Calculated properties

Formula & System & Method & Result \\
\hline
gaseous NbMe4⁺ & singlet, cation of: tetramethylniobium & ωB97X-D3(BJ) & Nb-C distance (center to ligand) 2.073 Å; smallest C-Nb-C angle 109 degrees; largest C-Nb-C angle 110 degrees \\
gaseous Nb(vinyl)F4⁺ & doublet, cation of: tetrafluoro(vinyl)niobium & ωB97X-D3(BJ) & Nb-C distance (center to ligand) 2.436 Å; Nb-F distance (center to ligand) 1.810 Å; smallest C-Nb-F angle 81 degrees; largest C-Nb-F angle 175 degrees; smallest F-Nb-F angle 96 degrees; largest F-Nb-F angle 120 degrees \\
gaseous NbMe3⁻ & quartet, anion of: trimethylniobium & ωB97X-D3(BJ) & Nb-C distance (center to ligand) 2.234 Å; C-Nb-C angle 114 degrees \\
the reactant complex of the gas-phase protolysis Nb(CH3)3Cl2 + HCl → Nb(CH3)2Cl3 + CH4 & singlet & ωB97X-D3(BJ) & Nb-C distance (bond that the reaction breaks) 2.12 Å; Nb-C Mayer bond order (bond that the reaction breaks) 1.15; H-Cl distance (bond that the reaction breaks) 1.29 Å; H-Cl Mayer bond order (bond that the reaction breaks) 0.94; Nb-Cl distance (bond that the reaction forms) 4.03 Å; Nb-Cl Mayer bond order (bond that the reaction forms) 0.05 \\